crystal, method, remark, result
interface between Sr(111) and CuAl2-structured W2B(101), r2SCAN+rVV10, -, work of interfacial separation per unit area 2.44 J/m2; adhesion energy Wad (capped at twice the metal's surface energy) 0.86 J/m2; equilibrium contact angle 0 °; equilibrium interfacial distance d0 2.39 Å
cubic ZrO2(110)/fcc Cu(110) interface, r2SCAN+rVV10, it rests on a soft mode; an idealized interface; this method failed its lab check, ion-relaxed inverse interfacial capacitance Ci⁻¹ 1.3 m²/F; relaxed-ion interfacial contribution to the equivalent oxide thickness 0.4 Å